DFT results

We ran r²SCAN on the (150) surface of ScZr2C2N in Immm and found that its specific surface energy is 1.88 J m⁻².

We ran r²SCAN+rVV10 on a (100)-oriented surface of monoclinic titanium ruthenium tin silicide (Ti₅Ru₁₀Sn₂Si₃) in C2/m and found that its specific surface energy is 3.03 J m⁻².

When a (211)-oriented surface of CuAl2-type Cr₂B (without spin polarization) is calculated with r²SCAN, the specific surface energy is 3.63 J m⁻².

We ran r²SCAN on a (0001)-oriented surface of hexagonal NaAl₃ intermetallic in P6₃/mmc and found that its specific surface energy is 0.54 J m⁻².

We ran r²SCAN on a (101̄0)-oriented surface of hexagonal iron nickel germanide (FeNi₅Ge₃) in P6₃/mcm and found that its specific surface energy is 1.31 J m⁻².

When a (001)-oriented surface of tetragonal B₄AsP₃ in I4̄2m is calculated with r²SCAN (remark: may be polar), the specific surface energy is 2.31 J m⁻².

When a (211)-oriented surface of L12 YPt₃ is calculated with r²SCAN, the specific surface energy is 1.90 J m⁻².

We ran r²SCAN+rVV10 on a (101)-oriented surface of monoclinic B₂SO₆ in C2 (remark: may be polar) and found that its specific surface energy is 1.13 J m⁻².

We ran r²SCAN on a (101̄2)-oriented surface of hexagonal Zr₂Fe₃Ni intermetallic in P6₃/mmc and found that its specific surface energy is 2.31 J m⁻².

When a (312)-oriented surface of tetragonal Fe₄Ni₅Al₁₀ intermetallic in I4/m (without spin polarization) is calculated with GGA-PBEsol, the specific surface energy is 2.17 J m⁻².

When a (230)-oriented surface of monoclinic Be₂BPN₄ in Pc is calculated with r²SCAN, the specific surface energy is 1.64 J m⁻².

We ran r²SCAN on the (101) surface of Pb4Pt3Sn5O24 in P2 (remark: may be polar) and found that its specific surface energy is 1.35 J m⁻².

We ran r²SCAN on a (112)-oriented surface of tetragonal Sr₄Ti₃GeO₁₂ in P4/m and found that its specific surface energy is 1.57 J m⁻².

We ran r²SCAN on a (101)-oriented surface of tetragonal Ca₃Al₂Hf₂SiO₁₂ in I4₁/acd (remark: may be polar) and found that its specific surface energy is 2.02 J m⁻².

When the (101) surface of BaAu3Ga4 in P4/mmm is calculated with r²SCAN, the specific surface energy is 0.80 J m⁻².

When a (213)-oriented surface of tetragonal tantalum iridium gallium antimonide (Ta₂Ir₂GaSb) in I4̄2d is calculated with r²SCAN+rVV10 (remark: may be polar), the specific surface energy is 2.49 J m⁻².